formula; space group; method; calculated E_gap [eV]
hexagonal CaLiSb; P63mc; HSE06; 0.94